formula & case & functional & remark & lower bound on the orders of magnitude by which uptake is faster on Ru(0001) than on SiOCH at 150 °C & lower bound on the orders of magnitude by which uptake is faster on Ru(0001) than on SiOCH at 250 °C & lower bound on the orders of magnitude by which uptake is faster on Ru(0001) than on SiOCH at 350 °C & upper limit of log10 of the uptake rate on Ru(0001) over that on SiOCH at 150 °C & upper limit of log10 of the uptake rate on Ru(0001) over that on SiOCH at 250 °C & upper limit of log10 of the uptake rate on Ru(0001) over that on SiOCH at 350 °C \\
\hline
Ru(0001) (bare) versus SiOCH, represented by methylated amorphous SiO2 with 2.8 Si–CH3 and 1.4 OH per nm² & initial uptake of bis(acetylacetonato)dicarbonylruthenium after the inhibitor (dimethylamino)trimethylsilane (100 Pa; a full layer wherever it stays), precursor pressure of 10 Pa & transition-state theory on r2SCAN+rVV10 (no better than guessing on published processes) & this method missed its lab check on sticking probabilities; first steps on ideal surfaces, not a film's selectivity; one patch of a glass that a learned potential made; the limits are for a further step that takes 1 s or no time; the slab may have a lower form; this approach missed its lab check on selectivity; uptake on Ru(0001) is rough; uptake on SiOCH is rough & 15.8 & 12.7 & 9.0 & 22.6 & 16.6 & 13.9 \\